Computed values

In3AlNAs3 in P3m1, biaxial ε_∥ = +1.2%, (0001) plane by GFN1-xTB (tight binding) -> energy difference ΔE with respect to the unstrained lattice 1.904 meV/atom, mean in-plane stress σ_∥ (positive = tensile) 1.091 GPa
silicon(IV) oxide in I41/amd, uniaxially strained by +0.5% along [100] by r2SCAN meta-GGA -> energy difference ΔE with respect to the unstrained lattice 0.192 meV/atom, uniaxial stress (+ tensile, − compressive) 0.618 GPa
Mg2PN3 in Cmc21, uniaxially strained by -2.4% along [010] by DFT (PBEsol) -> energy difference ΔE with respect to the unstrained lattice 4.031 meV/atom, uniaxial stress (+ tensile, − compressive) -4.836 GPa
ordered Hg0.4Cd0.6Se0.8Te0.2 in Imm2, biaxial ε_∥ = -1%, (100) plane by Stillinger-Weber (force field) -> energy difference ΔE with respect to the unstrained lattice 1.600 meV/atom, mean in-plane stress σ_∥ (positive = tensile) -0.889 GPa
Sc3IrO6 in R-3, biaxial ε_∥ = +1%, (0001) plane by SevenNet-l3i5 (machine-learned potential) -> energy difference ΔE with respect to the unstrained lattice 1.437 meV/atom, mean in-plane stress σ_∥ (positive = tensile) 1.880 GPa
Ca2SrAl2As4 in C2/m, +2.25% shear strain between [001] and [010] by DFT (PBEsol) -> energy difference ΔE with respect to the unstrained lattice 0.607 meV/atom, τ_shear 0.393 GPa, D(E) averaged from about 0.2 eV below to about 0.2 eV above E_F 0.027 states/eV per atom
dinickel silicide in Pnma, uniaxially strained by -1% along [010] by PET-OMat-S (machine-learned potential) -> energy difference ΔE with respect to the unstrained lattice 0.712 meV/atom, uniaxial stress (+ tensile, − compressive) -2.100 GPa
discandium trisulfide in Fddd, uniaxially strained by -0.8% along [001] by SevenNet-l3i5 (machine-learned potential) -> energy difference ΔE with respect to the unstrained lattice 0.413 meV/atom, uniaxial stress (+ tensile, − compressive) -0.771 GPa
GaAl5As4Sb2 in P3m1, [0001], [1-100] shear strain component = +3.6% by MACE-MPA-0 (machine-learned potential) -> energy difference ΔE with respect to the unstrained lattice 2.606 meV/atom, τ_shear 0.911 GPa
UCoP2 in P4/nmm, uniaxially strained by +1% along [001] by HSE06 hybrid DFT (remark: doubtful) -> energy difference ΔE with respect to the unstrained lattice 0.834 meV/atom, uniaxial stress (+ tensile, − compressive) 1.782 GPa
FeNi5 in Pmmm, [001], [010] shear strain component = +3.38% by MACE-MPA-0 (machine-learned potential) -> energy difference ΔE with respect to the unstrained lattice 5.297 meV/atom, τ_shear 4.529 GPa
YRuIr in Imma, -1.2% biaxial strain in the (001) plane by DFT (PBEsol) -> energy difference ΔE with respect to the unstrained lattice 3.787 meV/atom, mean in-plane stress σ_∥ (positive = tensile) -2.832 GPa
Co2AgNi5 in P2, biaxial ε_∥ = +0.75%, (001) plane by PET-OMat-S (machine-learned potential) -> energy difference ΔE with respect to the unstrained lattice 1.422 meV/atom, mean in-plane stress σ_∥ (positive = tensile) 2.561 GPa
TiTa3B4 in Pmm2, +2.4% [001] uniaxial strain, lateral dimensions fixed by PET-OMat-S (machine-learned potential) -> energy difference ΔE with respect to the unstrained lattice 9.896 meV/atom, uniaxial stress (+ tensile, − compressive) 11.19 GPa
famatinite-type In3GaAs4 in I-42m, -1.5% uniaxial strain along [001] by DFT (PBEsol) -> energy difference ΔE with respect to the unstrained lattice 0.943 meV/atom, uniaxial stress (+ tensile, − compressive) -0.729 GPa
ordered PbS0.2Se0.8 in C2/m, biaxial ε_∥ = +2%, (001) plane by GFN1-xTB (tight binding) -> energy difference ΔE with respect to the unstrained lattice 8.772 meV/atom, mean in-plane stress σ_∥ (positive = tensile) 2.793 GPa
3C-carborundum in F-43m, under biaxial strain of +2% in the (111) plane, other dimensions fixed by PET-OMAD-S (machine-learned potential) -> energy difference ΔE with respect to the unstrained lattice 14.17 meV/atom, mean in-plane stress σ_∥ (positive = tensile) 10.51 GPa
Ga4TiO8 in C2/m, [001], [010] shear strain component = +4.5% by GFN1-xTB (tight binding) (remark: doubtful: it relaxed to a cell whose proportions differ from the given one's by over 8%) -> energy difference ΔE with respect to the unstrained lattice 2.686 meV/atom, τ_shear 1.507 GPa
kesterite-type Cu2ZnGeTe4, +1.5% [001] uniaxial strain, lateral dimensions fixed by DFT (PBEsol) -> energy difference ΔE with respect to the unstrained lattice 0.954 meV/atom, uniaxial stress (+ tensile, − compressive) 1.151 GPa
MgCu7S5Se3 in P3m1, biaxial ε_∥ = +0.5%, (0001) plane by PET-MAD-S 1.6 (machine-learned potential) -> energy difference ΔE with respect to the unstrained lattice 0.336 meV/atom, mean in-plane stress σ_∥ (positive = tensile) 0.564 GPa
Hf2NbMo3 in R-3m, biaxial ε_∥ = +2%, (0001) plane by PET-MAD-S 1.6 (machine-learned potential) -> energy difference ΔE with respect to the unstrained lattice 13.69 meV/atom, mean in-plane stress σ_∥ (positive = tensile) 5.476 GPa
SrNiGe2 in Cmcm, biaxial ε_∥ = +1.2%, (010) plane by PET-OMat-S (machine-learned potential) -> energy difference ΔE with respect to the unstrained lattice 2.051 meV/atom, mean in-plane stress σ_∥ (positive = tensile) 1.340 GPa
InAl11O17 in P63/mmc, -1% biaxial strain in the (10-10) plane by PET-OMat-S (machine-learned potential) -> energy difference ΔE with respect to the unstrained lattice 2.078 meV/atom, mean in-plane stress σ_∥ (positive = tensile) -3.076 GPa
BaLuCuFeO5 in P4mm, +1.5% uniaxial strain along [110] by MACE-MPA-0 (machine-learned potential) (remark: not the ground state) -> energy difference ΔE with respect to the unstrained lattice 2.388 meV/atom, uniaxial stress (+ tensile, − compressive) 3.810 GPa